Relaxed structures from a DFT study of Ru on Ag's site at the 1/2⟨110⟩ edge dislocation in Ag (Fm-3m)

They can include metastable forms and reference structures, such as a clean host or a free molecule. Learned potentials proposed many of the starting structures, and made any amorphous part.

The defect in the dipole's cell (Ag743Ru), relaxed in PBEsol with the first 500 atoms held:
744
Lattice="44.7243 0 0 0.0742 28.0606 2.4825 0 0 9.93" pbc="T T T"
Ag 2.851 1.278 0.74
Ag 5.831 1.37 0.713
Ag 8.823 1.406 0.7
Ag 11.834 1.407 0.698
Ag 14.84 1.382 0.706
Ag 21.371 8.113 0.733
Ag 38.652 0.923 0.821
Ag 41.619 1.02 0.801
Ag 44.594 1.149 0.772
Ag 2.205 8.219 0.763
Ag 18.615 8.267 0.823
Ag 4.942 8.344 0.886
Ag 15.89 8.344 0.969
Ag 7.666 8.354 1.034
Ag 10.408 8.318 1.119
Ag 13.159 8.323 1.093
Ag 7.291 3.689 1.427
Ag 10.323 3.689 1.405
Ag 13.361 3.683 1.412
Ag 16.388 3.652 1.448
Ag 1.283 3.509 1.516
Ag 19.396 3.549 1.497
Ag 4.277 3.631 1.471
Ag 28.517 10.221 1.529
Ag 31.339 10.193 1.513
Ag 34.165 10.188 1.512
Ag 36.99 10.206 1.524
Ag 39.812 10.262 1.542
Ag 34.188 3.17 1.587
Ag 37.128 3.201 1.586
Ag 40.073 3.27 1.574
Ag 43.03 3.377 1.551
Ag 25.702 10.288 1.553
Ag 22.903 10.407 1.585
Ag 42.62 10.367 1.566
Ag 0.684 10.513 1.605
Ag 20.121 10.562 1.635
Ag 39.712 17.345 1.584
Ag 3.462 10.659 1.667
Ag 6.243 10.733 1.748
Ag 17.342 10.686 1.708
Ag 42.49 17.479 1.653
Ag 0.55 17.631 1.697
Ag 3.353 17.748 1.724
Ag 6.171 17.817 1.743
Ag 14.646 17.824 1.748
Ag 9.02 10.729 1.817
Ag 11.79 10.718 1.832
Ag 14.562 10.723 1.789
Ag 8.997 17.844 1.758
Ag 11.822 17.844 1.761
Ag 8.808 5.973 2.09
Ag 11.844 5.965 2.076
Ag 14.892 5.957 2.115
Ag 17.975 5.896 2.209
Ag 5.738 5.956 2.161
Ag 41.464 5.625 2.344
Ag 23.972 5.651 2.331
Ag 44.409 5.737 2.311
Ag 21.005 5.773 2.288
Ag 2.676 5.865 2.253
Ag 38.246 19.675 2.345
Ag 29.819 5.511 2.363
Ag 32.726 5.492 2.366
Ag 35.631 5.503 2.367
Ag 38.542 5.545 2.361
Ag 26.904 5.562 2.354
Ag 35.565 12.558 2.35
Ag 38.371 12.588 2.378
Ag 41.173 12.672 2.41
Ag 43.964 12.809 2.443
Ag 7.437 27.154 2.445
Ag 10.408 27.176 2.444
Ag 13.383 27.163 2.445
Ag 2.026 12.96 2.481
Ag 18.78 12.996 2.5
Ag 4.818 13.067 2.527
Ag 40.976 19.775 2.482
Ag 40.269 26.726 2.541
Ag 43.249 26.849 2.509
Ag 1.503 26.981 2.479
Ag 4.472 27.089 2.455
Ag 7.614 13.105 2.576
Ag 10.404 13.104 2.605
Ag 13.193 13.098 2.594
Ag 15.985 13.076 2.55
Ag 43.745 19.926 2.555
Ag 1.839 20.052 2.575
Ag 4.688 20.14 2.578
Ag 7.549 20.188 2.581
Ag 10.413 20.203 2.584
Ag 13.275 20.193 2.583
Ag 37.287 26.649 2.564
Ag 1.36 1.215 3.238
Ag 4.34 1.331 3.207
Ag 7.325 1.394 3.187
Ag 10.328 1.41 3.181
Ag 13.339 1.399 3.183
Ag 16.335 1.353 3.197
Ag 31.307 7.837 3.17
Ag 34.17 7.833 3.171
Ag 25.595 7.933 3.179
Ag 28.447 7.867 3.174
Ag 37.033 7.854 3.174
Ag 39.893 7.911 3.177
Ag 22.768 8.042 3.195
Ag 42.737 8.008 3.181
Ag 0.821 8.142 3.21
Ag 36.953 14.933 3.188
Ag 39.749 14.986 3.238
Ag 37.169 0.891 3.308
Ag 40.134 0.966 3.295
Ag 43.105 1.082 3.269
Ag 19.987 8.192 3.252
Ag 3.578 8.291 3.299
Ag 42.539 15.107 3.282
Ag 0.601 15.26 3.319
Ag 17.251 8.322 3.375
Ag 6.304 8.363 3.445
Ag 3.395 15.386 3.351
Ag 6.198 15.457 3.383
Ag 9.004 15.478 3.409
Ag 11.808 15.476 3.415
Ag 14.612 15.46 3.395
Ag 0.195 22.325 3.434
Ag 3.134 22.431 3.405
Ag 6.052 22.502 3.391
Ag 8.961 22.537 3.387
Ag 11.866 22.54 3.388
Ag 14.774 22.515 3.392
Ag 14.527 8.338 3.522
Ag 41.941 22.197 3.485
Ag 9.034 8.334 3.572
Ag 11.785 8.315 3.603
Ag 38.895 22.092 3.571
Ag 5.781 3.67 3.93
Ag 8.806 3.692 3.894
Ag 11.843 3.686 3.887
Ag 14.876 3.675 3.91
Ag 41.549 3.32 4.047
Ag 44.516 3.442 4.017
Ag 2.778 3.575 3.977
Ag 17.894 3.609 3.955
Ag 27.108 10.249 4.022
Ag 29.928 10.204 4.002
Ag 32.752 10.188 3.993
Ag 35.578 10.193 3.999
Ag 38.402 10.228 4.015
Ag 24.3 10.341 4.05
Ag 41.218 10.309 4.035
Ag 38.321 17.31 4.025
Ag 35.658 3.181 4.069
Ag 38.599 3.23 4.064
Ag 44.016 10.436 4.065
Ag 21.511 10.482 4.09
Ag 2.073 10.59 4.115
Ag 41.101 17.405 4.104
Ag 18.733 10.634 4.151
Ag 4.852 10.708 4.189
Ag 15.952 10.715 4.233
Ag 43.88 17.557 4.16
Ag 1.949 17.695 4.195
Ag 4.76 17.789 4.216
Ag 7.584 17.835 4.234
Ag 10.41 17.846 4.244
Ag 13.234 17.837 4.239
Ag 43.327 24.556 4.23
Ag 1.575 24.684 4.197
Ag 4.529 24.784 4.176
Ag 7.472 24.844 4.168
Ag 10.412 24.866 4.168
Ag 13.353 24.854 4.169
Ag 7.633 10.738 4.27
Ag 10.406 10.721 4.314
Ag 13.175 10.72 4.3
Ag 40.337 24.427 4.273
Ag 16.433 5.937 4.64
Ag 7.278 5.972 4.6
Ag 10.327 5.968 4.559
Ag 13.363 5.963 4.571
Ag 19.499 5.839 4.736
Ag 4.199 5.92 4.693
Ag 28.363 5.532 4.842
Ag 31.273 5.498 4.847
Ag 34.178 5.494 4.849
Ag 37.086 5.52 4.848
Ag 25.441 5.602 4.827
Ag 40.001 5.581 4.837
Ag 22.495 5.708 4.795
Ag 42.932 5.678 4.812
Ag 1.173 5.801 4.769
Ag 34.163 12.555 4.823
Ag 36.968 12.568 4.845
Ag 39.773 12.623 4.877
Ag 42.57 12.736 4.909
Ag 0.633 12.886 4.944
Ag 39.609 19.711 4.902
Ag 2.988 27.04 4.948
Ag 5.954 27.127 4.931
Ag 14.869 27.143 4.93
Ag 8.922 27.17 4.926
Ag 11.896 27.174 4.927
Ag 3.421 13.022 4.986
Ag 17.383 13.045 5.007
Ag 6.216 13.094 5.035
Ag 42.354 19.851 5.01
Ag 38.779 26.68 5.037
Ag 41.759 26.784 5.008
Ag 44.739 26.916 4.976
Ag 9.01 13.107 5.078
Ag 11.798 13.101 5.087
Ag 14.588 13.092 5.058
Ag 0.425 19.994 5.052
Ag 3.261 20.101 5.06
Ag 6.118 20.168 5.062
Ag 8.981 20.199 5.065
Ag 11.844 20.201 5.067
Ag 14.705 20.178 5.064
Ag 44.594 1.149 5.736
Ag 2.851 1.278 5.705
Ag 5.831 1.37 5.678
Ag 8.823 1.406 5.665
Ag 11.834 1.407 5.663
Ag 14.84 1.382 5.671
Ag 29.877 7.848 5.654
Ag 32.739 7.832 5.652
Ag 35.602 7.84 5.655
Ag 27.019 7.895 5.659
Ag 38.464 7.878 5.658
Ag 24.177 7.982 5.667
Ag 41.318 7.954 5.66
Ag 21.371 8.113 5.698
Ag 44.147 8.07 5.673
Ag 2.206 8.219 5.728
Ag 38.352 14.95 5.695
Ag 41.145 15.039 5.744
Ag 38.651 0.923 5.786
Ag 41.619 1.02 5.766
Ag 18.615 8.267 5.788
Ag 43.932 15.184 5.784
Ag 1.997 15.329 5.818
Ag 4.796 15.429 5.849
Ag 4.942 8.344 5.851
Ag 15.89 8.344 5.934
Ag 16.013 15.44 5.86
Ag 7.601 15.472 5.88
Ag 10.407 15.479 5.898
Ag 13.21 15.471 5.89
Ag 43.437 22.262 5.939
Ag 1.668 22.382 5.9
Ag 4.594 22.471 5.879
Ag 7.507 22.523 5.871
Ag 10.414 22.542 5.87
Ag 13.32 22.531 5.872
Ag 7.666 8.354 5.999
Ag 40.428 22.137 6.005
Ag 10.408 8.318 6.084
Ag 13.159 8.323 6.058
Ag 4.277 3.631 6.436
Ag 7.291 3.689 6.392
Ag 10.324 3.689 6.37
Ag 13.361 3.683 6.378
Ag 16.388 3.652 6.413
Ag 40.073 3.27 6.54
Ag 43.03 3.377 6.516
Ag 1.283 3.509 6.481
Ag 19.396 3.549 6.462
Ag 28.517 10.221 6.494
Ag 31.34 10.193 6.478
Ag 34.165 10.188 6.477
Ag 36.99 10.206 6.489
Ag 25.702 10.289 6.518
Ag 39.812 10.262 6.507
Ag 42.62 10.367 6.531
Ag 39.712 17.345 6.549
Ag 34.188 3.17 6.552
Ag 37.128 3.201 6.55
Ag 22.903 10.407 6.55
Ag 0.684 10.512 6.57
Ag 20.121 10.562 6.6
Ag 3.462 10.659 6.632
Ag 42.49 17.479 6.618
Ag 8.942 24.859 6.65
Ag 6.243 10.733 6.713
Ag 17.343 10.687 6.673
Ag 0.55 17.631 6.662
Ag 3.353 17.748 6.689
Ag 6.171 17.817 6.708
Ag 8.997 17.844 6.723
Ag 11.822 17.844 6.725
Ag 14.646 17.824 6.713
Ag 41.834 24.489 6.733
Ag 0.092 24.622 6.695
Ag 3.054 24.738 6.667
Ag 6.001 24.819 6.653
Ag 14.825 24.834 6.654
Ag 11.883 24.864 6.651
Ag 9.02 10.73 6.781
Ag 11.79 10.718 6.797
Ag 14.563 10.723 6.754
Ag 38.835 24.379 6.779
Ag 11.843 5.965 7.041
Ag 5.738 5.956 7.126
Ag 8.807 5.973 7.055
Ag 14.893 5.957 7.08
Ag 2.676 5.865 7.218
Ag 17.974 5.896 7.174
Ag 29.819 5.511 7.328
Ag 32.726 5.492 7.331
Ag 35.631 5.503 7.332
Ag 38.542 5.546 7.326
Ag 26.904 5.562 7.319
Ag 41.464 5.625 7.309
Ag 23.972 5.651 7.296
Ag 44.409 5.737 7.276
Ag 21.005 5.773 7.252
Ag 35.565 12.558 7.314
Ag 38.371 12.589 7.343
Ag 38.246 19.675 7.31
Ag 41.173 12.673 7.375
Ag 43.964 12.809 7.408
Ag 2.026 12.96 7.446
Ag 40.976 19.775 7.447
Ag 1.503 26.981 7.444
Ag 4.472 27.089 7.42
Ag 7.437 27.154 7.41
Ag 10.408 27.176 7.409
Ag 13.383 27.163 7.411
Ag 18.78 12.996 7.465
Ag 4.818 13.067 7.492
Ag 7.614 13.105 7.541
Ag 15.985 13.076 7.515
Ag 43.745 19.926 7.52
Ag 1.839 20.052 7.54
Ag 4.688 20.14 7.543
Ag 7.549 20.188 7.546
Ag 10.413 20.203 7.549
Ag 13.275 20.193 7.548
Ag 37.287 26.649 7.529
Ag 40.269 26.726 7.506
Ag 43.249 26.849 7.474
Ag 10.404 13.104 7.57
Ag 13.192 13.098 7.559
Ag 10.327 1.41 8.146
Ag 13.339 1.398 8.148
Ag 31.307 7.837 8.135
Ag 34.17 7.833 8.136
Ag 25.595 7.933 8.144
Ag 28.447 7.867 8.139
Ag 37.033 7.854 8.139
Ag 39.893 7.911 8.141
Ag 42.737 8.008 8.146
Ag 43.105 1.082 8.234
Ag 1.36 1.215 8.203
Ag 4.34 1.331 8.172
Ag 7.325 1.394 8.152
Ag 16.335 1.353 8.162
Ag 22.768 8.043 8.16
Ag 0.821 8.142 8.175
Ag 19.987 8.192 8.217
Ag 36.954 14.932 8.153
Ag 39.749 14.986 8.203
Ag 42.539 15.107 8.247
Ag 37.169 0.891 8.273
Ag 40.134 0.966 8.26
Ag 3.578 8.291 8.264
Ag 17.251 8.322 8.34
Ag 0.601 15.26 8.284
Ag 3.395 15.386 8.316
Ag 6.198 15.457 8.348
Ag 6.304 8.363 8.41
Ag 9.004 15.478 8.374
Ag 11.808 15.476 8.38
Ag 14.612 15.46 8.36
Ag 41.941 22.198 8.45
Ag 0.196 22.325 8.399
Ag 3.134 22.43 8.37
Ag 6.052 22.502 8.356
Ag 8.961 22.537 8.352
Ag 11.866 22.54 8.353
Ag 14.774 22.515 8.357
Ag 9.034 8.333 8.537
Ag 14.527 8.338 8.487
Ag 38.895 22.092 8.536
Ag 11.785 8.315 8.568
Ag 2.778 3.575 8.942
Ag 17.894 3.609 8.92
Ag 5.782 3.67 8.895
Ag 8.805 3.692 8.86
Ag 11.843 3.686 8.852
Ag 14.877 3.675 8.874
Ag 35.658 3.181 9.034
Ag 38.599 3.23 9.029
Ag 41.55 3.319 9.012
Ag 44.516 3.442 8.982
Ag 27.108 10.249 8.987
Ag 29.928 10.204 8.967
Ag 32.752 10.188 8.958
Ag 35.578 10.193 8.964
Ag 38.402 10.228 8.98
Ag 24.3 10.341 9.015
Ag 41.218 10.309 9
Ag 44.016 10.436 9.03
Ag 38.321 17.309 8.989
Ag 21.51 10.483 9.055
Ag 2.073 10.59 9.08
Ag 18.732 10.634 9.116
Ag 41.101 17.405 9.068
Ag 43.88 17.557 9.124
Ag 4.529 24.783 9.141
Ag 7.472 24.844 9.133
Ag 10.413 24.866 9.133
Ag 13.353 24.854 9.134
Ag 4.852 10.708 9.154
Ag 7.633 10.737 9.235
Ag 15.952 10.715 9.198
Ag 1.949 17.695 9.159
Ag 4.761 17.789 9.18
Ag 7.584 17.835 9.198
Ag 10.41 17.847 9.208
Ag 13.234 17.837 9.203
Ag 40.337 24.427 9.238
Ag 43.327 24.556 9.195
Ag 1.575 24.684 9.162
Ag 10.405 10.721 9.279
Ag 13.175 10.721 9.265
Ag 10.328 5.968 9.524
Ag 13.363 5.963 9.535
Ag 16.434 5.937 9.606
Ag 7.278 5.973 9.566
Ag 1.173 5.801 9.734
Ag 19.5 5.839 9.701
Ag 4.199 5.92 9.658
Ag 28.363 5.532 9.807
Ag 31.273 5.498 9.812
Ag 34.178 5.494 9.814
Ag 37.086 5.52 9.813
Ag 25.441 5.602 9.792
Ag 40.001 5.581 9.802
Ag 22.495 5.708 9.76
Ag 42.932 5.678 9.777
Ag 34.163 12.555 9.788
Ag 36.968 12.568 9.81
Ag 39.773 12.623 9.842
Ag 42.57 12.736 9.874
Ag 0.633 12.886 9.909
Ag 39.609 19.711 9.866
Ag 44.739 26.916 9.94
Ag 2.988 27.04 9.912
Ag 5.954 27.127 9.895
Ag 14.869 27.143 9.894
Ag 8.921 27.17 9.89
Ag 11.896 27.174 9.892
Ag 3.421 13.022 9.951
Ag 17.383 13.045 9.972
Ag 6.216 13.094 10
Ag 9.01 13.106 10.043
Ag 14.588 13.092 10.023
Ag 42.354 19.851 9.974
Ag 0.425 19.994 10.016
Ag 3.261 20.101 10.024
Ag 6.118 20.168 10.026
Ag 8.981 20.199 10.029
Ag 11.844 20.201 10.031
Ag 14.705 20.178 10.028
Ag 38.779 26.68 10.001
Ag 41.759 26.784 9.972
Ag 11.798 13.101 10.052
Ag 29.877 7.848 10.619
Ag 32.739 7.832 10.617
Ag 35.602 7.84 10.62
Ag 27.019 7.895 10.624
Ag 38.464 7.878 10.623
Ag 24.177 7.982 10.632
Ag 41.318 7.954 10.625
Ag 44.147 8.07 10.638
Ag 38.352 14.95 10.66
Ag 41.145 15.039 10.708
Ag 43.932 15.184 10.748
Ag 1.997 15.329 10.782
Ag 4.796 15.429 10.813
Ag 16.014 15.439 10.824
Ag 7.601 15.472 10.844
Ag 4.595 22.471 10.843
Ag 7.507 22.523 10.835
Ag 10.414 22.542 10.834
Ag 13.32 22.531 10.836
Ag 10.406 15.479 10.862
Ag 13.21 15.471 10.854
Ag 43.437 22.262 10.903
Ag 1.668 22.382 10.864
Ag 40.428 22.137 10.969
Ag 3.054 24.739 11.631
Ag 6.002 24.819 11.617
Ag 14.825 24.834 11.618
Ag 8.943 24.859 11.614
Ag 11.883 24.864 11.615
Ag 38.835 24.379 11.743
Ag 41.834 24.489 11.697
Ag 0.092 24.622 11.659
Ag 17.827 1.309 0.728
Ag 26.766 0.944 0.819
Ag 29.734 0.876 0.828
Ag 32.71 0.854 0.827
Ag 35.683 0.868 0.826
Ag 23.793 1.052 0.796
Ag 20.81 1.187 0.762
Ag 22.384 3.413 1.539
Ag 28.305 3.214 1.582
Ag 31.247 3.172 1.585
Ag 25.352 3.295 1.568
Ag 25.839 17.387 1.592
Ag 23.066 17.531 1.66
Ag 20.274 17.666 1.701
Ag 17.467 17.769 1.728
Ag 30.04 19.694 2.218
Ag 32.778 19.72 2.15
Ag 35.522 19.695 2.2
Ag 32.762 12.555 2.338
Ag 27.154 12.614 2.387
Ag 29.957 12.569 2.355
Ag 24.357 12.711 2.422
Ag 27.321 19.732 2.373
Ag 21.568 12.855 2.459
Ag 24.603 19.836 2.5
Ag 25.285 26.754 2.538
Ag 22.302 26.886 2.507
Ag 19.325 27.014 2.471
Ag 16.354 27.111 2.452
Ag 21.82 19.964 2.559
Ag 18.992 20.08 2.575
Ag 16.137 20.155 2.581
Ag 31.267 26.625 2.573
Ag 34.281 26.62 2.568
Ag 28.267 26.662 2.561
Ag 19.319 1.252 3.227
Ag 31.375 14.93 3.156
Ag 34.163 14.928 3.153
Ag 25.789 15.023 3.245
Ag 28.582 14.953 3.194
Ag 28.251 0.903 3.307
Ag 31.219 0.858 3.307
Ag 34.196 0.855 3.309
Ag 25.281 0.993 3.292
Ag 22.302 1.12 3.261
Ag 23.002 15.154 3.289
Ag 20.214 15.299 3.327
Ag 17.416 15.407 3.36
Ag 20.645 22.357 3.434
Ag 17.696 22.453 3.404
Ru 26.601 22.114 3.54
Ag 23.65 22.24 3.489
Ag 29.629 22.066 3.622
Ag 32.742 22.066 3.673
Ag 35.808 22.062 3.654
Ag 32.775 17.313 3.921
Ag 35.544 17.302 3.947
Ag 23.871 3.349 4.038
Ag 20.891 3.482 4.003
Ag 27.224 17.346 4.032
Ag 30.005 17.305 3.956
Ag 26.83 3.25 4.058
Ag 29.776 3.187 4.067
Ag 32.718 3.165 4.069
Ag 24.451 17.454 4.11
Ag 21.67 17.598 4.163
Ag 18.872 17.724 4.198
Ag 16.058 17.802 4.221
Ag 22.227 24.59 4.225
Ag 19.254 24.713 4.194
Ag 16.297 24.803 4.174
Ag 28.17 24.344 4.296
Ag 31.227 24.333 4.335
Ag 34.284 24.338 4.342
Ag 37.326 24.35 4.315
Ag 25.228 24.447 4.264
Ag 34.154 19.714 4.642
Ag 31.405 19.708 4.652
Ag 36.888 19.676 4.749
Ag 31.361 12.558 4.825
Ag 28.676 19.684 4.771
Ag 28.555 12.585 4.851
Ag 25.754 12.655 4.886
Ag 22.961 12.78 4.922
Ag 25.968 19.781 4.913
Ag 17.839 27.067 4.941
Ag 20.175 12.93 4.961
Ag 23.209 19.889 5.016
Ag 29.752 26.625 5.045
Ag 35.785 26.627 5.049
Ag 26.776 26.703 5.036
Ag 23.799 26.814 5.003
Ag 20.813 26.952 4.97
Ag 20.409 20.027 5.05
Ag 17.568 20.122 5.061
Ag 32.77 26.616 5.051
Ag 32.768 14.932 5.631
Ag 35.558 14.928 5.649
Ag 20.811 1.186 5.726
Ag 17.827 1.31 5.693
Ag 29.98 14.933 5.654
Ag 27.185 14.977 5.701
Ag 26.767 0.948 5.785
Ag 29.737 0.879 5.793
Ag 32.708 0.852 5.79
Ag 35.682 0.867 5.79
Ag 23.791 1.055 5.762
Ag 24.394 15.079 5.75
Ag 21.607 15.227 5.791
Ag 18.815 15.36 5.826
Ag 22.115 22.297 5.935
Ag 19.159 22.409 5.898
Ag 16.232 22.487 5.879
Ag 28.095 22.084 6.03
Ag 25.123 22.182 5.971
Ag 31.22 22.062 6.139
Ag 37.351 22.068 6.102
Ag 34.281 22.065 6.152
Ag 31.39 17.312 6.413
Ag 34.159 17.311 6.409
Ag 28.305 3.216 6.548
Ag 25.352 3.296 6.533
Ag 22.383 3.415 6.504
Ag 28.617 17.309 6.473
Ag 36.931 17.297 6.465
Ag 31.249 3.174 6.551
Ag 25.836 17.387 6.55
Ag 23.06 17.522 6.622
Ag 20.273 17.666 6.665
Ag 17.466 17.769 6.693
Ag 23.719 24.523 6.727
Ag 20.737 24.655 6.691
Ag 17.773 24.764 6.664
Ag 29.704 24.338 6.802
Ag 32.754 24.336 6.823
Ag 35.808 24.341 6.815
Ag 26.706 24.417 6.788
Ag 32.778 19.721 7.113
Ag 30.039 19.691 7.186
Ag 35.523 19.695 7.166
Ag 29.957 12.567 7.32
Ag 32.761 12.556 7.304
Ag 27.319 19.699 7.331
Ag 27.154 12.612 7.351
Ag 24.357 12.709 7.387
Ag 21.569 12.855 7.424
Ag 19.324 27.014 7.437
Ag 16.354 27.111 7.416
Ag 24.587 19.822 7.453
Ag 21.813 19.963 7.521
Ag 18.989 20.079 7.542
Ag 16.137 20.155 7.544
Ag 31.261 26.62 7.53
Ag 34.277 26.617 7.533
Ag 28.27 26.667 7.533
Ag 25.284 26.761 7.508
Ag 22.304 26.885 7.467
Ag 31.374 14.935 8.121
Ag 34.163 14.929 8.117
Ag 22.3 1.121 8.228
Ag 19.318 1.252 8.191
Ag 28.582 14.949 8.16
Ag 25.789 15.018 8.209
Ag 28.251 0.906 8.272
Ag 31.225 0.864 8.276
Ag 34.197 0.856 8.273
Ag 25.28 0.994 8.256
Ag 23.002 15.152 8.254
Ag 20.213 15.298 8.291
Ag 17.416 15.407 8.325
Ag 23.617 22.235 8.449
Ag 20.633 22.357 8.398
Ag 17.694 22.453 8.37
Ag 26.631 22.12 8.518
Ag 29.681 22.069 8.594
Ag 32.755 22.067 8.639
Ag 35.809 22.062 8.618
Ag 30.003 17.309 8.923
Ag 32.774 17.316 8.886
Ag 35.544 17.302 8.913
Ag 26.83 3.249 9.024
Ag 29.777 3.188 9.033
Ag 32.719 3.168 9.034
Ag 23.871 3.349 9.003
Ag 20.89 3.482 8.967
Ag 27.226 17.336 8.995
Ag 24.449 17.447 9.073
Ag 21.668 17.596 9.129
Ag 16.298 24.804 9.141
Ag 18.873 17.724 9.163
Ag 16.058 17.802 9.186
Ag 25.21 24.46 9.243
Ag 22.226 24.59 9.191
Ag 19.252 24.714 9.158
Ag 31.234 24.339 9.3
Ag 34.285 24.34 9.305
Ag 28.212 24.37 9.287
Ag 37.324 24.35 9.282
Ag 31.405 19.713 9.619
Ag 34.152 19.714 9.607
Ag 28.673 19.692 9.739
Ag 36.887 19.676 9.714
Ag 28.555 12.584 9.817
Ag 31.36 12.561 9.79
Ag 25.754 12.653 9.852
Ag 22.962 12.78 9.887
Ag 20.176 12.932 9.927
Ag 25.953 19.742 9.882
Ag 20.812 26.952 9.934
Ag 17.838 27.068 9.907
Ag 23.207 19.891 9.98
Ag 20.408 20.027 10.018
Ag 17.565 20.122 10.026
Ag 29.768 26.642 10.018
Ag 32.771 26.618 10.015
Ag 35.786 26.629 10.014
Ag 26.776 26.702 10.005
Ag 23.792 26.821 9.971
Ag 29.979 14.937 10.62
Ag 32.768 14.933 10.597
Ag 35.558 14.928 10.614
Ag 27.185 14.976 10.666
Ag 24.395 15.08 10.715
Ag 21.609 15.23 10.757
Ag 18.816 15.36 10.791
Ag 16.233 22.488 10.844
Ag 22.122 22.297 10.906
Ag 19.162 22.41 10.865
Ag 25.146 22.173 10.989
Ag 28.14 22.092 11.071
Ag 31.226 22.067 11.113
Ag 34.281 22.065 11.12
Ag 37.349 22.068 11.066
Ag 28.611 17.319 11.44
Ag 31.388 17.313 11.38
Ag 34.158 17.311 11.374
Ag 36.932 17.297 11.43
Ag 17.777 24.763 11.631
Ag 23.71 24.527 11.692
Ag 20.738 24.654 11.655
Ag 32.76 24.34 11.791
Ag 35.806 24.342 11.78
Ag 26.705 24.392 11.762
Ag 29.729 24.353 11.774
